First-principles data

| Formula | Case | Method | Remark | Transition level above valence band of amorphous Si3N4 (+3/+2) [eV] | Transition level below conduction band of amorphous Si3N4 (+3/+2) [eV] | Transition level above valence band of amorphous SiO2 (+3/+2) [eV] | Transition level below conduction band of amorphous SiO2 (+3/+2) [eV] |
|---|---|---|---|---|---|---|---|
| interstitial N near the interface of SiO2 on Si3N4 | 1.2 Å into the amorphous SiO2 from interface 1, bonded to 1 N at charge +3, bonded to 3 Si at charge -3 | HSE06 | one site in one model; one charge is only metastable; its rebonding leaves an atom further out short of a bond; not converged with the cell's size; this method missed its lab check | -0.95 | 5.39 | 1.47 | 6.01 |